Computed values

zinc gallium aluminum telluride ZnGaAlTe4 (space group I-4), (001) face, terminated by half a layer of Ga over 2 Te, from the bulk band edges | hybrid DFT (HSE06) | electron affinity 3.46 eV
barium strontium oxide Ba3Sr4O7 (space group Immm), (001) face, terminated by half a layer of BaO over SrO, from the bulk band edges | hybrid DFT (HSE06) | electron affinity -0.11 eV
silver niobium oxide Ag2Nb4O11 (space group R-3c), (10-14) face, terminated by O over Ag, from the bulk band edges | DFT (r2SCAN) | electron affinity 4.09 eV
magnesium cadmium zinc telluride MgCdZn2Te4 (space group I-42m), (001) face, terminated by half a layer of Zn over 2 Te, from the bulk band edges | r2SCAN+rVV10 | electron affinity 3.65 eV
C12H8MnN4S2 (space group C2/c), (001) face, terminated by S over C and H, from the bulk band edges | r2SCAN+rVV10 | electron affinity 4.20 eV
MnPdTeO6 (space group P-31c), (10-12) surface, ending in 2 O over 2 O and PdTe, from the bulk band edges | hybrid DFT (HSE06) | electron affinity 5.09 eV
Ti2Pt2GaBi intermetallic (space group I-42d), (112) face, terminated by GaBi over Pt, from the bulk band edges | hybrid DFT (HSE06) | electron affinity 3.84 eV
barium nickel oxide Ba6Ni5O15 (space group R32), (11-20) face, terminated by 3 Ba over 3 O, from the bulk band edges | hybrid DFT (HSE06) | electron affinity 1.77 eV
PdSeO4 (space group C2/c), (110) face, terminated by half a layer of Pd over 2 O, from the bulk band edges | hybrid DFT (HSE06) | electron affinity 4.66 eV
AgSnO(PO4) (space group C2/c), (100) face, terminated by O over O and AgSnOP, from the bulk band edges | hybrid DFT (HSE06) | electron affinity 3.97 eV
BaSrLaBiO6 (space group P-1), (001) face, terminated by O over O and LaBi, from the bulk band edges | DFT (r2SCAN) | electron affinity 2.61 eV
barium iridium silicide BaIr2Si9 (space group C2/c), (010) face, terminated by half a layer of Si over Ba, from the bulk band edges | hybrid DFT (HSE06) | electron affinity 4.25 eV
H5As3O10 (space group P-1), (111) face, terminated by H over half a layer of O, half a layer of O and O, from the bulk band edges | hybrid DFT (HSE06) | electron affinity 4.35 eV
copper scandium oxide Cu5Sc5O13 (space group P1), (211) face, terminated by O over 2 O, from the bulk band edges | hybrid DFT (HSE06) | electron affinity 5.05 eV
LiB13C2 (space group Imma), (110) face, terminated by B over B, from the bulk band edges | hybrid DFT (HSE06) | electron affinity 2.77 eV
gamma-CuMoO4 (space group P-1), (001) face, terminated by O over O, Cu, O, O, Mo, Cu, O, O, Mo, 2 O, O and O, from the bulk band edges | DFT (r2SCAN) | electron affinity 5.59 eV